[r2SCAN+rVV10] NiPdF₈ in C2: shear modulus = 28 GPa, elastic modulus (E) = 72 GPa
[r2SCAN+U] KCu₃Ni₃Sc(P₂O₇)₄ in P2: shear modulus = 59 GPa, elastic modulus (E) = 152 GPa
[r²SCAN] Ni₈Ir₁₅Au₄ in C2/m: shear modulus = 116 GPa, elastic modulus (E) = 303 GPa
[r²SCAN] Sr₁₀Al₄Si₆O in Immm: shear modulus = 32 GPa, elastic modulus (E) = 78 GPa